Q: What does ωB97M-V//r²SCAN+rVV10 give for atomic N adsorbed on fluorinated monoclinic ZrO2(001), with 7.5 bridging F per nm² (0.93/nm² coverage) (remark: not checked against measurements; a bond of the surface opens)?
A: The adsorption energy E_ads (negative = exothermic) is -1.45 eV and the adsorption energy using one-half the total energy of free N2 as the zero is 3.56 eV.

Task: estimate the DFT (r2SCAN) result for an O atom (bonded to 3 In and 1 Ga; 1.79 Å from the defect) at an O vacancy (charge +2; the missing O was bonded to 4 In; nearest metals In at 2.1 Å, In at 2.2 Å, In at 2.4 Å, In at 2.7 Å and In at 3.2 Å) in amorphous indium gallium oxide with an atomic In:Ga ratio of 2:1 (remark: not checked against measurements; a learned potential made the glass; without the cell's charged background, about 0.2 eV higher per unit of positive charge; with the core hole its sign may differ).
Answer: ΔEB(O 1s, initial state) with respect to the pristine-film O average 0.36 eV and initial-state ΔBE(O 1s) vs. the same atom without the defect 0.54 eV

Task: estimate the r²SCAN + one-dimensional multiphonon theory with HSE06 coupling result for a Ca–vacancy defect pair (Ca_Ga–V_O) in beta-gallium oxide (O site with 3 Ga neighbours at a mean 1.91 Å and Ga site with 6 O neighbours at a mean 2.00 Å, magnetic moment 0 μ_B at q = +1 and 1 μ_B at q = 0) (remark: one charge is never the lowest (negative U); one vibration describes it poorly; the host also self-traps holes; other routes probably dominate; such values missed their lab check badly, and real capture can be far faster).
Answer: σp(T = 300 K) for direct multiphonon capture of a hole at a defect of charge 0 1.4e-18 cm²

Q: What does LC-ωPBE-D3(BJ)/SMD//B3LYP-D4 give for the breaking of the Ta-O bond in a cluster model of Ta2O5, TaO(OH)2-OTaO(OH)2, on reaction with HF2⁻ in the aqueous phase (pathway with the entering group first bound to the metal, at 1 M etchant with 3 more explicit waters) (remark: this method missed its lab check; the metal has fewer neighbors than in many solids, so may react far more easily than its film; the metal may hold too few waters; ωB97M-V's barriers on metals are below measured ones; forms with a further bridge, which can be much lower, were left out)?
A: The largest free energy barrier at 25 °C measured from the reactants or any preceding minimum is 67.5 kJ/mol and the common logarithm of the transition-state theory (TST) rate per bond per second in 1 molar etchant at 25 °C is 1.0.

Task: estimate the DFT (PBEsol) result for wurtzite ZnO with Se on 8.33% of the anion sites (stress-free, Zn48O44Se4 cell, uniform polarization reversal through the layered hexagonal structure) (remark: the same calculation in r2SCAN+rVV10 missed its lab check; real films switch at far lower fields).
Answer: ideal coercive field from the steepest point of the switching energy profile, forward 24.1 MV/cm and intrinsic Ec from the steepest slope of the path (backward) 24.1 MV/cm

Task: estimate the DFT (PBEsol) result for the band of the antisymmetric deformation of CH3 bonded to C (mixed with the scissor of CH2 bonded to two C; 2 modes per cell) at the reacting site after the step O-H* + Si(nPr)Cl3 → O-Si(nPr)Cl2* + HCl on hydroxylated (-111)-oriented monoclinic HfO2 surface with 2.3 × 10¹⁴ terminal and 2.3 × 10¹⁴ bridging OH per cm² (supercell cross-section 1.3 nm²) (remark: not checked against measurements; the product may have lower forms).
Answer: per-cell infrared absorption intensity for light polarized normal to the surface 0.9 km/mol

Q: What does DFT (r2SCAN) give for Be-substituted InAlP2 (P-4m2, 12.5% of the Al sublattice, dopant concentration 1.4×10²¹ cm⁻³) (ordered alloy supercell, periodic charge-neutral doping, pristine r2SCAN lattice constants, SOC not included) (remark: the same calculation in HSE06 missed its lab check)?
A: The computed Eg(doped) − Eg(undoped), taken between host-like band edges is -0.007 eV.

Task: estimate the vdW-DF2 result for W(NtBu)2(NMe2)2 adsorbed on bare Ta(110) (adsorbed as the whole molecule, 0.81 per square nanometre) (remark: the same calculation in r2SCAN+rVV10 missed its lab check; at best metastable, as a reacted form is lower in r2SCAN+rVV10).
Answer: adsorption energy E_ads (negative = exothermic) -2.50 eV

Task: estimate the harmonic transition-state theory on r²SCAN+rVV10//rev-vdW-DF2 result for IrO–acac bond cleavage in IrO(acac)*, leaving IrO* and acac*, on Ir(100) (acac: acetylacetonate) (remark: the same calculation in rev-vdW-DF2 missed its lab check on barriers; the barrier may be too low, as DFT didn't follow the whole path).
Answer: 200 °C forward rate constant, log10(k/s⁻¹) 1.9, 300 °C forward rate constant, log10(k/s⁻¹) 3.9, 400 °C forward rate constant, log10(k/s⁻¹) 5.3 and log10 of the site-normalized backward rate constant in s⁻¹ at unit coverages, 300 °C -5.8

Task: estimate the DFT (r2SCAN) result for an In atom (bonded to 6 O; 2.62 Å from the defect) at interstitial H (charge -1; as H on metal; nearest metals In at 1.8 Å, Ga at 1.9 Å, Ga at 2.3 Å, In at 2.6 Å and Ga at 3.7 Å) in a-In–Ga–Zn–O with cation ratio In:Ga:Zn = 3:2:1 (remark: such values missed their lab check, which had only other elements; a learned potential made the glass; usually not the lowest form at this charge; includes a lasting rearrangement of the glass).
Answer: ¹¹⁵In quadrupolar coupling constant C_Q -78 MHz and EFG asymmetry parameter η 0.36

Q: What does LAK give for N_O in an amorphous HfO2/amorphous SiO2 stack between TiN(001) electrodes with 1.7 excess O per nm² (5.0 Å from the electrode's outer plane at interface 1 (with the amorphous HfO2), in the amorphous HfO2, at a site bonded to 4 Hf, 8.6×10¹³ per cm²) (remark: one site in one model; not checked against measurements)?
A: The formation energy at the metal gate Fermi level, chemical potentials from N2 and O2 molecules is 2.35 eV.

Task: estimate the r²SCAN+rVV10 result for the etch step *AlF2 + HF(g) → *AlF2-F + H (on 1 O), where F is shared with Al (HF splitting its H-F bond; once the site has reacted with 2 HF) on pristine α-Al2O3(1-102) (supercell cross-section 1.22 nm²) (remark: not checked against measurements; a barrierless path may exist; a higher saddle may lie on the way; the saddle covers only a later part of the step; the saddle covers only part of the step).
Answer: backward activation energy Ea,b 0.19 eV

Task: estimate the HSE06 + one-dimensional multiphonon theory result for a Ge–Hf defect pair (Ge_Si–Hf_Si) in β-silicon nitride (P6_3/m, hexagonal) (spin-polarized, total moment 1 μB at charge state -1 and 0 μB at charge state -2, not the lowest-energy structure but a metastable one at charge state -2) (remark: one charge is never the lowest (negative U); such values missed their lab check badly, and real capture can be far faster).
Answer: direct multiphonon electron capture cross-section at room temperature, charge state -1 8.5e-18 cm², direct multiphonon electron capture cross-section at 150 K, charge state -1 8.9e-19 cm², direct multiphonon electron capture cross-section at 450 K, charge state -1 2.6e-17 cm², electron capture coefficient Cn at room temperature by direct multiphonon capture, initial charge state -1 1.2e-10 cm³/s and apparent activation energy for thermally activated electron capture, from σn(T) near 300 K, capture at charge -1 0.08 eV

Q: What does r²SCAN+rVV10 give for the band of the Si-B stretch of BH2 bonded to Si and Sn (one mode per cell) at the reacting site after the step BH3(g) → BH2* + H* (at the two atoms of one dimer (bare Si and bare Sn)) on Si(001)-2×1 surface without adsorbates (supercell cross-section 2.4 nm²) (remark: the product may have lower forms)?
A: The avg. bond length (stretching bonds) is 2.074 Å and the longitudinal Cartesian force constant between the bonded atoms is 5.7 eV/Å².

Task: estimate the B3LYP-D4/C-PCM result for the first transition state in the aqueous cleavage of the Ge-O bond of Ge(OH)3-OGe(OH)3 (a cluster model of GeO2) by OH⁻ (6 further explicit waters, etchant at 1 mol/L, associative path; at this point: Ge-O forms and H transfer).
Answer: internuclear distance of the scissile Ge–O bond to the leaving group 1.801 Å, magnitude of the imaginary wavenumber 666 1/cm, forming Ge–O bond distance 2.127 Å and entering group–reaction centre–leaving group angle 86 degrees

Task: estimate the DFT (PBEsol) result for cobalt (P6_3/mmc, hexagonal) (under uniaxial strain perpendicular to (11-20), in-plane lattice parameters fixed) (remark: past the first instability in PBEsol).
Answer: length of the most stretched Co–Co bond at 12% tensile strain 2.752 Å, length of the most stretched Co–Co bond at 15% tensile strain 2.826 Å, length of the most stretched Co–Co bond at 18% tensile strain 2.900 Å, length of the most stretched Co–Co bond at 21% tensile strain 2.973 Å, length of the most stretched Co–Co bond at 24% tensile strain 3.047 Å and length of the most stretched Co–Co bond at 27% tensile strain 3.121 Å

Q: What does DFT (r2SCAN) give for Br solute atom in the [001]-tilt Σ5 (310) symmetric grain boundary of bcc Mo (segregation site: most compressed Mo, boundary area per solute atom = 0.78 nm²) (remark: this method missed its lab check)?
A: The energy of the segregated solute minus that of the solute on a substitutional site in bulk Mo is -0.29 eV.

Q: What does optB88-vdW on rev-vdW-DF2 geometries give for an ordered monolayer of the thiol C11H24S (R-SH → RS* + ½ H2, R = undecyl) on pristine (111) facet of Rh (molecules packed at 4.02 per nm², 1 to a cell) (remark: not checked against measurements; noisy by about 0.05 eV)?
A: The work function Φ of the uncoated substrate is 5.46 eV.

Q: What does rev-vdW-DF2 give for atomic Ni adsorbed on Ni-terminated δ-Ni2Si(100) (axes b < a < c) precovered with 5.7 CO per nm² (1.05 nm² cell) (remark: this method missed its lab check on clean surfaces)?
A: The formation energy relative to Ni(s) is 0.01 eV and the change in adsorption energy relative to the clean surface (positive = weaker binding) is -0.04 eV.

Task: estimate the DFT (PBEsol) result for C54 TiSi2 with Sn substituted on Ti sites at the (131) twin boundary (1 solute atom per 0.73 nm², axes chosen with a < b < c) (remark: not checked against measurements).
Answer: minimum segregation energy over all sites, relative to a substitutional site in bulk TiSi2 (negative if bound) -0.50 eV

Q: What does DFT (r2SCAN) give for a La–vacancy defect pair (La_Zr–V_O) in HZO (Pc, monoclinic) (O site, 1 Hf + 2 Zr neighbours at a mean 2.11 Å, net moment 1 μB at charge +2 and 0 μB at charge +1) (remark: one charge would lose its carrier to a band; the host itself traps this carrier about as well; this method missed its lab check)?
A: The ε(+/2+) − Ev is -0.13 eV and the Ec − ε(+/2+) is 4.60 eV.

Q: What does hybrid DFT (HSE06) give for a Sc-for-Si substitution in 4H-silicon carbide (P6_3mc, hexagonal) (4H polytype, charge 0, spin 1/2, on the quasi-cubic site of Si, about Cs symmetry, nucleus: Si with 4 C at 1.87 to 1.88 Å, 1.87 Å from the atom with the most spin, mean of 3 alike)?
A: The integrated spin magnetization in the atom's Voronoi volume is 0.001 electrons, the s-projected spin magnetization within the atom's PAW sphere is -0.003 electrons, the p-projected spin magnetization within the atom's PAW sphere is -0.006 electrons and the integrated d spin density inside the atomic PAW sphere is 0.009 electrons.

Q: What does hybrid DFT (HSE06) give for an Au-for-Mg substitution in magnesium oxide (charge 0, spin 1/2, about D4h symmetry, nucleus: Mg with 6 O at 2.04 to 2.11 Å, 4.24 Å from the atom with the most spin, mean of 4 alike) (remark: the isotropic part lacks core polarization)?
A: The smallest-magnitude principal value of the ²⁵Mg hyperfine tensor is -2.63 MHz, the principal value of A(²⁵Mg) with the second-largest magnitude is -2.64 MHz and the largest-magnitude principal value of the ²⁵Mg hyperfine tensor is -3.95 MHz.

Task: estimate the HSE06 on r²SCAN geometries result for an O atom (bonded to 1 In and 3 Ga; 3.84 Å from the defect) at an O vacancy (charge +2; the missing O was bonded to 4 In; nearest metals In at 2.1 Å, In at 2.2 Å, In at 2.2 Å, In at 2.2 Å and Ga at 3.4 Å) in amorphous indium gallium oxide with an atomic In:Ga ratio of 1:1 (remark: such values missed their lab check; a learned potential made the glass).
Answer: ¹⁷O NMR quadrupolar coupling parameter C_Q -2.48 MHz

Q: What does a mean-field microkinetic model on rev-vdW-DF2 (worse than guessing on published processes) give for thermal ALD of Ru on Ru(0001) from Ru(hfac)2(CO)2, then B2H6 (doses: 10 Pa for 2 s then 100 Pa for 10 s, with 5 s purges, hfac: hexafluoroacetylacetonate) (remark: this model missed its lab check; the model has no sink for the precursor's carbon, so any that stays limits growth; no growth of Ru, with solid B favoured; that may be false, as this functional puts deposition too far uphill)?
A: The net GPC (Ru, 100 °C) is 0.00 atoms/nm², the net GPC (Ru, 200 °C) is 0.00 atoms/nm², the net GPC (Ru, 300 °C) is 0.00 atoms/nm² and the net GPC (Ru, 400 °C) is 0.00 atoms/nm².

Q: What does PBEsol on HSE06 geometries give for a Rh-for-Ga substitution in gallium nitride (charge -1, spin 3/2, about C3v symmetry, nucleus: Ga with 4 N at 1.95 to 1.97 Å, 5.16 Å from the atom with the most spin)?
A: The ⁶⁹Ga quadrupole coupling constant is 6.45 MHz and the integrated spin magnetization in the atom's Voronoi volume is 0.002 electrons.

Q: What does ωB97X-D3(BJ) give for the transition state of the gas-phase protolysis TiBr4 + PH3 → Ti(PH2)Br3 + HBr (singlet path)?
A: The magnitude of the imaginary wavenumber is 656 1/cm and the Hirshfeld charge of the first reactant fragment is -0.09 e.

Task: estimate the vdW-DF2 result for ZnEt2 adsorbed on TiN(111), with a full layer of F in the places of the next N (coverage 1.08 per nm², intact) (remark: not checked against measurements; an idealized termination).
Answer: adsorption energy E_ads (negative = exothermic) -0.45 eV

Q: What does HSE06-D3(BJ)//r²SCAN+rVV10 give for the reaction O-SiH2Me* + H2O → O-SiHMe(OH)* + H2 (co-reactant's ligand exchange; following O-H* + SiH3Me → O-SiH2Me* + H2; the grafted Si is bonded to one O of the surface) on α-cristobalite SiO2(101) with 4.9 single silanols per nm² (1.63 nm² cell)?
A: The computed thin-slab band gap including surface states before the reaction is 7.32 eV, the E_HOMO − E_vac of the slab before the reaction step is -8.61 eV, the slab LUMO energy relative to vacuum before the reaction step is -1.29 eV, the computed E_gap (thin slab, incl. surface states, TS) is 5.96 eV, the computed energy gap of the reacted thin slab including surface states once any gaseous product has left is 7.30 eV and the vacuum-aligned highest occupied eigenvalue of the slab in the final state without any gas-phase product is -8.54 eV.

Q: What does BEEF-vdW on rescaled rev-vdW-DF2 geometries give for an adsorbed S atom on TaSi2(10-12) with Si termination (S areal density 1.0 nm⁻², minimum-energy site) (remark: the same calculation in rev-vdW-DF2 missed its lab check on pure metals)?
A: The adsorption energy of S relative to H2S(g) − H2(g) (negative = exothermic) is -2.06 eV.

Q: What does LAK on r²SCAN geometries give for an O atom (neighbours Ga at 1.84 Å (which has 4 O), Ga at 1.90 Å (5 O), Ga at 1.98 Å (5 O); 2.42 Å from the defect) at an O vacancy with two H 3.5 and 4.1 Å away (charge 0; as two H on metals; the missing O was bonded to 1 In and 2 Ga; the metals nearest to the vacant site are Ga at 2.0 Å, In at 2.0 Å, Ga at 2.3 Å, In at 3.0 Å and In at 3.5 Å) in amorphous indium gallium oxide with an atomic In:Ga ratio of 1:2 (remark: such values missed their lab check; a learned potential made the glass)?
A: The ¹⁷O NMR quadrupolar coupling parameter C_Q is 4.82 MHz and the EFG asymmetry parameter η is 0.47.

Q: What does PW6B95-D3(BJ)//ωB97X-D3(BJ) give for the homogeneous gas-phase protolytic reaction between TaBr4Cl and HCl producing TaBr3Cl2 and HBr (remark: the same calculation in ωB97M-V missed its lab check on transition metals' reaction enthalpies)?
A: The ΔH_rxn at 298 K is -1.8 kJ/mol.